DFT results

PBEsol run on perfect crystal of C11b MoSi2, (101) planes pulled apart along their normal at 0 K, in-plane lattice constrained, no shear, smallest repeat cell with slip ruled out, positive for tension finished: tensile stress at 0% strain = 0.4 GPa, tensile stress at 3% strain = 12.4 GPa, tensile stress at 6% strain = 22.1 GPa, tensile stress at 9% strain = 29.7 GPa, tensile stress at 12% strain = 35.4 GPa, tensile stress at 15% strain = 39.2 GPa